DFT results

- Ba₃PdSc₂O₇ (space group P4/mmm, #123), temperature: 300: Boltzmann equation in PET-MAD, on a structure that the potential relaxed and DFT didn't mean frequency-normalised phonon linewidth at 300 K from MLIP-based Boltzmann transport 12.22 %
- ZnMn2WN4 (space group I-4), temperature: 300: Boltzmann equation in PET-OMat, on a structure that the potential relaxed and DFT didn't mean frequency-normalised phonon linewidth at 300 K from MLIP-based Boltzmann transport 1.15 %, relative coherence contribution to the lattice thermal conductivity at 300 K (BTE, machine-learned potential) 1.11 %, four-phonon scattering fraction for heat-carrying phonons at 300 K (BTE, MLIP) 18.6 %, MLIP-BTE mean free path Λ50 at 50% thermal conductivity accumulation at 300 K 67.9 nm